DFT results

When interstitial As in wurtzite AlN [P63mc] (charge -1) is calculated with r²SCAN, the nearest-neighbor As–N distance is 1.87 Å, the nearest-neighbor As–Al distance is 2.21 Å, the As–Al distance to the 2nd nearest Al atom is 2.22 Å and the arsenic–aluminum separation for the 3rd to 4th closest neighbouring aluminum atoms is 2.46 Å.